LAK gives trigonal ZrSn₂SSe₅ in P3m1, No. 156 a mean electron mass of 0.55 electron masses.

PBEsol+DMFT predicts that tetragonal dimanganese boride in I4/mcm, No. 140 has a largest lasting moment of a d shell in the paramagnet of 0.353 μB, a largest instantaneous moment of a d shell of 1.979 μB and a mass enhancement of the quasiparticles of 1.469.